| crystal | space group | functional | resistivity at 300 K [μΩ cm] |
|---|---|---|---|
| antiperovskite Ti3InC | - | DFT-r2SCAN | 43.1 |
| LaMo2Si2C | #123 | DFT-r2SCAN | 50.5 |
| PdSn4 | Ccce | DFT-PBEsol | 22.8 |
| Sc2SnSb | Cmcm | DFT-r2SCAN | 38.0 |